Task: estimate the r2SCAN-D4//ωB97X-D3(BJ) result for the gas-phase ion-pair formation e⁻ + VO2(OH) → VO2⁺ + OH⁻ + e⁻ (remark: not checked against measurements).
Answer: thermochemical threshold energy at 0 K 11.67 eV

Q: What does B2GP-PLYP-D3(BJ)//ωB97X-D3(BJ) give for the reaction CF3CHFCHF2(g) + e⁻ → CHF2CFCF3⁺(g) + H⁻(g) + e⁻ (parent molecule: 1,1,1,2,3,3-hexafluoropropane) (remark: not checked against measurements)?
A: The thermochemical threshold energy at 0 K is 13.50 eV.

Q: What does r2SCAN-D4//ωB97X-D3(BJ) give for the reaction TiF(OH)(g) + e⁻ → TiF(g) + OH⁻(g) (remark: not checked against measurements)?
A: The thermochemical threshold energy at 0 K is 3.56 eV.

Task: estimate the B2GP-PLYP-D3(BJ)//ωB97X-D3(BJ) result for the appearance of W⁺ from gas-phase WBr under electron impact (co-products: Br + 2 e⁻) (remark: not checked against measurements; includes a large, rough spin-orbit shift).
Answer: thermochemical threshold energy at 0 K 11.28 eV

Q: What does B2GP-PLYP-D3(BJ)//ωB97X-D3(BJ) give for the reaction CoBr(CO)3(g) + e⁻ → CoBr(CO)2(g) + CO⁺(g) + 2e⁻ (remark: not checked against measurements; a ground state's spin is unsure)?
A: The thermochemical threshold energy at 0 K is 15.12 eV.

Q: What does B2GP-PLYP-D3(BJ)//ωB97X-D3(BJ) give for the gas-phase dissociative ionization e⁻ + SnCl4(py) → SnCl3(py)⁺ + Cl + 2 e⁻ (py: pyridine) (remark: not checked against measurements)?
A: The thermochemical threshold energy at 0 K is 9.71 eV.

Task: estimate the ωB97M-V//ωB97X-D3(BJ) result for the gas-phase dissociative electron attachment e⁻ + Zn(CH2SiMe3)Cl → ZnCl⁻ + CH2SiMe3 (remark: not checked against measurements).
Answer: thermochemical threshold energy at 0 K 1.10 eV

Q: What does PBE0-D3(BJ)//ωB97X-D3(BJ) give for the gas-phase dissociative ionization e⁻ + CHCl=CHCl → CHClCCl + H⁺ + 2 e⁻ (parent molecule: (Z)-1,2-dichloroethylene)?
A: The thermochemical threshold energy at 0 K is 18.13 eV.

Task: estimate the ωB97M-V//ωB97X-D3(BJ) result for the electron-induced loss of a singly charged oxygen cation from gas-phase TeO(OH)2 leaving neutral Te(OH)2 and 2 free electrons (remark: not checked against measurements).
Answer: thermochemical threshold energy at 0 K 17.82 eV

Task: estimate the r2SCAN-D4//ωB97X-D3(BJ) result for the gas-phase dissociative electron attachment e⁻ + Si(nBu)F3 → SiF3⁻ + nBu (remark: not checked against measurements).
Answer: thermochemical threshold energy at 0 K 1.72 eV

Task: estimate the CCSD(T)//ωB97X-D3(BJ) result for the gas-phase dissociative ionization e⁻ + PH2Et → PH2⁺ + C2H5 + 2 e⁻ (remark: not checked against measurements).
Answer: thermochemical threshold energy at 0 K 12.71 eV

Task: estimate the PBE0-D3(BJ)//ωB97X-D3(BJ) result for the reaction CHClBr(g) + e⁻ → CHCl⁺(g) + Br⁻(g) + e⁻ (remark: not checked against measurements).
Answer: thermochemical threshold energy at 0 K 8.99 eV